Computed values

r2SCAN meta-GGA gives HfWO$_5$ in C2/c, No. 15 a depth of the self-trapped hole's level of 2.16 eV and a hole self-trapping energy of 0.84 eV.
a fit to the RPA's screening (on r2SCAN's bands) predicts that ordered Mg$_{0.6}$Hg$_{0.4}$Se in I$\bar{4}$m2, No. 119 has an inverse range of the screening of 1.14 Å⁻¹.
r2SCAN meta-GGA predicts that AgZn$_2$AlSe$_4$ in I$\bar{4}$2m, No. 121 has a density of 5.10 g/cm³, an energy above competing phases of 10 meV/atom and a cohesive energy of 3.22 eV/atom.
r2SCAN meta-GGA gives TiCrAs$_2$ in P$\bar{3}$m1, No. 164 a largest atomic moment of 2.89 μB, a magnetisation of 0.00 T, a size of the spin polarisation at Fermi level of 0.00 % and a lead of parallel spins over the best other order of -35 meV per magnetic atom.
r2SCAN meta-GGA gives the (210) surface of AuIn$_3$ in P4$_2$/n, No. 86 (remark: perhaps lowered by a distortion) a surface energy of 0.44 J/m².
r2SCAN meta-GGA gives the (001) surface of Hf$_3$GeO$_8$ in I$\bar{4}$2m, No. 121 (against: GaAs) a semilocal ionisation energy of 8.08 eV and a semilocal electron affinity of 2.86 eV.
r2SCAN meta-GGA predicts that CsBSe$_3$ in P2$_1$/c, No. 14 has an electronic permittivity by r2SCAN of 4.33.
HSE06 hybrid DFT gives BeSiP2 in I-42d a theoretical band gap of 1.85 eV.
QSGW gives In$_2$GeTe in I$\bar{4}$2d, No. 122 a theoretical band gap of 0.61 eV.
r2SCAN meta-GGA gives GdPdCu$_4$ in F$\bar{4}$3m, No. 216 a density of 9.87 g/cm³, an energy above competing phases of -21 meV/atom, a cohesive energy of 4.27 eV/atom and a states at Fermi level of 0.48 per eV per atom.
r2SCAN+rVV10 gives Sc4C5 in P2/m a formation energy of -0.57 eV per atom.
r2SCAN meta-GGA predicts that Ta$_8$Sn in R$\bar{3}$, No. 148 has a volume of 18.4 Å³ per atom.
r2SCAN meta-GGA predicts that RuSi$_2$ in Cmce, No. 64 has a formation energy of -0.57 eV per atom. In the lab, RuSi2 (phase not stated) shows a formation enthalpy of -0.231 eV/atom (298 K).
r2SCAN+rVV10 predicts that BiIn$_4$Te$_3$ in I4/mmm, No. 139 has a shear modulus of 22 GPa and a Young's modulus of 58 GPa.
r2SCAN+D3 gives the (11$\bar{2}$0) surface of CdGa$_4$P$_4$S in R3m, No. 160 a semilocal ionisation energy of 5.53 eV and a semilocal electron affinity of 3.61 eV.
DFT (PBEsol) gives the (111) surface of A15 Nb$_3$Os in Pm$\bar{3}$n, No. 223 a surface energy of 3.01 J/m².
r2SCAN meta-GGA gives BiV$_3$O$_9$ in C222$_1$, No. 20 a volume of 15.3 Å³ per atom.
r2SCAN+U gives YCo8O4(PO4)3F4 in P1 a magnetic moment of 0.00 μB per atom.
r2SCAN meta-GGA gives the (102) surface of MgIn2SnAs4 in I-42m (remark: on (102), N next to Sn, H to As) a barrier to splitting adsorbed NH3 in r2SCAN of 1.37 eV, a barrier to splitting gaseous NH3 in r2SCAN of 0.15 eV, an energy of NH3's fragments side by side in r2SCAN of -0.34 eV and a transition-state energy for splitting NH3 in r2SCAN of 0.149 eV.
r2SCAN+U+rVV10 predicts that the (001) surface of Ni$_2$Mn$_3$O$_8$ in Pmn2$_1$, No. 31 (remark: may be polar) has a surface energy of 1.01 J/m².
r2SCAN+rVV10 gives SrMg$_5$In$_2$ in Immm, No. 71 a bulk modulus of 38 GPa.
PBE0 gives Ca$_3$MgTi$_8$F$_{40}$ in Cm, No. 8 a theoretical band gap of 7.28 eV.
r2SCAN meta-GGA predicts that Ni$_4$TiGeO$_8$ in F$\bar{4}$3m, No. 216 has a theoretical band gap of 2.33 eV.
r2SCAN meta-GGA gives Ni$_{27}$Si$_{36}$C in Cm, No. 8 (ISPIN = 1) a formation energy of -0.34 eV per atom.